| crystal | symmetry | case | method | remark | result |
|---|---|---|---|---|---|
| C6H4F8N2O6 | P-1 | -0.5% uniaxial strain along [100] | rVV10 | - | energy relative to the unstrained cell 0.001 meV/atom; uniaxial stress, positive in tension -0.131 GPa |
| ordered NaSe0.5S0.5 | No. 186 | biaxially strained by +1.6% in the (10-10) plane | PET-OMat-S (machine-learned potential) | - | energy relative to the unstrained cell 1.487 meV/atom; mean in-plane stress, positive in tension 0.611 GPa |
| ScPt6Ag | No. 123 | biaxially strained by -0.8% in the (001) plane | MACE-MPA-0 (machine-learned potential) | - | energy relative to the unstrained cell 1.364 meV/atom; mean in-plane stress, positive in tension -1.730 GPa |
| YbLa2O4I | No. 123 | biaxially strained by +3% in the (001) plane | r²SCAN | 4f levels left out | energy relative to the unstrained cell 20.24 meV/atom; mean in-plane stress, positive in tension 5.553 GPa |
| Cs2InCl5 | No. 123 | +1% uniaxial strain parallel to [100] | GGA-PBEsol | - | energy relative to the unstrained cell 0.199 meV/atom; uniaxial stress, positive in tension 0.180 GPa |
| BaCa4Te3Se2 | Cm | +1.2% biaxial strain in the (010) plane | PET-OMat-S (machine-learned potential) | - | energy relative to the unstrained cell 2.019 meV/atom; mean in-plane stress, positive in tension 0.829 GPa |
| Eu2AgAuAs2 | No. 187 | +2% uniaxial strain parallel to [1-100] | MACE-MPA-0 (machine-learned potential) | - | energy relative to the unstrained cell 2.167 meV/atom; uniaxial stress, positive in tension 1.414 GPa |
| Mo3SSe5 | No. 8 | biaxially strained by -1.5% in the (001) plane | MACE-MPA-0+D3(BJ) (machine-learned potential) | - | energy relative to the unstrained cell 4.161 meV/atom; mean in-plane stress, positive in tension -2.364 GPa |
| La3Ni2S6 | No. 139 | biaxially strained by +2.4% in the (001) plane | PET-OMat-S (machine-learned potential) | - | energy relative to the unstrained cell 11.69 meV/atom; mean in-plane stress, positive in tension 3.476 GPa |
| HfO2 (hafnium oxide) | No. 137 | uniaxial strain ∥ [110]: +1.6%, transverse dimensions constant | PET-OMat-S (machine-learned potential) | - | energy relative to the unstrained cell 4.066 meV/atom; uniaxial stress, positive in tension 7.184 GPa |
| ordered In0.8Al0.2N | No. 8 | biaxially strained by -1.5% in the (001) plane | PET-OMat-S+D3(BJ) (machine-learned potential) | - | energy relative to the unstrained cell 4.214 meV/atom; mean in-plane stress, positive in tension -3.133 GPa |
| FeRuPt4Ni4 | No. 99 | biaxially strained by +0.75% in the (110) plane | MACE-MPA-0 (machine-learned potential) | - | energy relative to the unstrained cell 1.295 meV/atom; mean in-plane stress, positive in tension 2.038 GPa |
| Zr3Ni4Ge2Si2 | No. 71 | biaxially strained by +1% in the (010) plane | PET-OMat-S (machine-learned potential) | - | energy relative to the unstrained cell 2.683 meV/atom; mean in-plane stress, positive in tension 2.884 GPa |
| Cs3Ag2I | No. 123 | +3% uniaxial strain parallel to [100] | GGA-PBEsol | - | energy relative to the unstrained cell 1.646 meV/atom; uniaxial stress, positive in tension 0.436 GPa |
| Sr3SiO | Pnma | +2.25% shear strain between [100] and [010] | MACE-MPA-0+D3(BJ) (machine-learned potential) | - | energy relative to the unstrained cell 1.448 meV/atom; shear stress 0.831 GPa |
| C2I4O2Pt2 | No. 15 | biaxially strained by -0.8% in the (010) plane | r2SCAN+D3(BJ) | - | energy relative to the unstrained cell 0.127 meV/atom; mean in-plane stress, positive in tension -0.088 GPa |
| B19 TiAu | No. 51 | -1.5% uniaxial strain parallel to [010] | EAM (force field) | - | energy relative to the unstrained cell 1.005 meV/atom; uniaxial stress, positive in tension -1.320 GPa |
| UBC (uranium borocarbide) | No. 63 | biaxially strained by +2.4% in the (001) plane | PET-OMat-S (machine-learned potential) | - | energy relative to the unstrained cell 16.52 meV/atom; mean in-plane stress, positive in tension 9.181 GPa |
| CaGa4O7 | No. 15 | uniaxial strain ∥ [100]: +2.4%, transverse dimensions constant | MACE-MPA-0 (machine-learned potential) | - | energy relative to the unstrained cell 3.175 meV/atom; uniaxial stress, positive in tension 3.001 GPa |
| TaRuCoGa | F-43m | -1% biaxial strain in the (111) plane | PET-OMat-S (machine-learned potential) | - | energy relative to the unstrained cell 3.245 meV/atom; mean in-plane stress, positive in tension -3.762 GPa |
| Mn2MoN | R3m | +2% biaxial strain in the (11-20) plane | r²SCAN | doubtful | energy relative to the unstrained cell 9.352 meV/atom; mean in-plane stress, positive in tension 6.467 GPa |
| zinc-blende mercury sulfide | - | uniaxial strain ∥ [110]: +3.6%, transverse dimensions constant | r²SCAN | - | energy relative to the unstrained cell 8.508 meV/atom; uniaxial stress, positive in tension 2.931 GPa |
| alpha-Ga4GeO8 | C2/m | +1.5% uniaxial strain along [010] | MACE-MPA-0 (machine-learned potential) | - | energy relative to the unstrained cell 2.002 meV/atom; uniaxial stress, positive in tension 3.728 GPa |
| C4H7I2NS2 | No. 9 | +0.8% uniaxial strain parallel to [010] | PET-MAD-S 1.6 (machine-learned potential) | - | energy relative to the unstrained cell 0.026 meV/atom; uniaxial stress, positive in tension 0.060 GPa |